crystal  system  functional  quadrupole coupling eQVzz/h of ²⁷Al [MHz]  field-gradient asymmetry η  net spin on the atom (in its Voronoi cell) [electrons]  net s spin on the atom (in its PAW sphere) [electrons]  net p spin on the atom (in its PAW sphere) [electrons]  net d spin on the atom (in its PAW sphere) [electrons]
2H-AlN  Y_Al-v_N pair, charge -2, spin 1/2, about Cs symmetry, nucleus: Al with 4 N at 1.86 to 1.90 Å, 5.3 Å from the atom with the most spin, mean of 2 alike  HSE06  -3.14  0.66  0.012  0.004  0.005  0.001